First-principles data

Formula	Method	Result
RuAs2(001) on a tetragonal HfO2(101) substrate	r²SCAN+rVV10	work of separation 1.03 J/m^2; shortest nearest-neighbor distance across the interface 1.91 Å; interface dipole potential 0.73 eV
CuZn(110) on top of TiSi2(010) (C49 type)	r²SCAN+rVV10	work of separation 2.79 J/m^2; interfacial work of adhesion (bounded above by 2γ of the metal) 2.79 J/m^2; contact angle 43 °; interfacial distance 1.66 Å